Computed values

A-La2O3, strontium dopant on a lanthanum site (Sr(La)), 16.7% Sr by GGA-PBEsol (remark: doubtful) → calculated largest E_g near the Fermi energy 4.037 eV; vs experimental value: undoped La2O3 (P-3m1): band gap 6.0 eV (indirect, approximate)
H4FeO2Cl2 (space group C2/m, no. 12), neutral iron vacancy (V(Fe)), 36-atom cell by HSE03 → calculated largest E_g near the Fermi energy 1.101 eV, calculated energy gap between occupied and unoccupied states 0.185 eV, total magnetic moment per cell 14 Bohr magnetons, maximum local spin moment 4.130 Bohr magnetons
ScCu2GaO4 (space group P-3m1), neutral Sc-on-Cu antisite, 32-atom cell by GGA-PBEsol → calculated largest E_g near the Fermi energy 1.004 eV, calculated energy gap between occupied and unoccupied states 0.425 eV
ordered WSe1.5Te0.5 (space group P3m1, no. 156), chromium dopant on a tungsten site (Cr(W)) (next to 6 Se), 1 in 8 by rev-vdW-DF2 (remark: doubtful) → calculated largest E_g near the Fermi energy 0.535 eV, calculated energy gap between occupied and unoccupied states 0.535 eV
Mg2SnS3 (space group Immm), neutral S vacancy (site 2 of 2), 30-atom cell by GGA-PBE (remark: doubtful) → calculated largest E_g near the Fermi energy 0.475 eV
ordered MgSn0.5Si0.5N2 (space group Pc, no. 7), neutral magnesium self-interstitial (Mg(i)), 32-atom cell by HSE06@PBE → calculated largest E_g near the Fermi energy 1.941 eV, calculated energy gap between occupied and unoccupied states 1.941 eV
ferroelectric LiNbO3 (space group R3c, no. 161) by BLYP → calculated largest E_g near the Fermi energy 3.478 eV, calculated energy gap between occupied and unoccupied states 3.478 eV; vs experimental value: band gap 4.0 eV (approximate value)
GeSi5 (space group P-3m1) by GGA-PBE (remark: doubtful) → calculated largest E_g near the Fermi energy 0.661 eV, calculated energy gap between occupied and unoccupied states 0.661 eV